Crystal, Space group, System, Method, DOS near EF (about ±0.4 eV) [states/eV per atom]
Sc8CAs3S3, "R-3m, no. 166", "silicon substitutional on arsenic (Si_As), 1 of 6 replaced", vdW-DF2, 0.556
W2Rh3Zn, P4/mmm, "neutral Zn vacancy, 24-atom cell", PBEsol, 0.692